Simulation summary

crystal, space group, functional, result
triclinic Ba₂NdMoO₆, "P-1, triclinic", r2SCAN+U, Néel temperature T_N with the 4f magnetic moments neglected 28 K; mean-field ordering temperature excluding 4f moments 51 K; Curie–Weiss temperature excluding 4f moments -53 K; bandwidth of spin-wave excitations 27 meV; maximum magnon velocity 18 km s⁻¹; spin-wave velocity along the slowest direction 2.4 km s⁻¹
NdFeO3, Pnma, r²SCAN, Néel temperature T_N with the 4f magnetic moments neglected 640 K; mean-field ordering temperature excluding 4f moments 869 K; Curie–Weiss temperature excluding 4f moments -803 K; bandwidth of spin-wave excitations 100 meV; maximum magnon velocity 35 km s⁻¹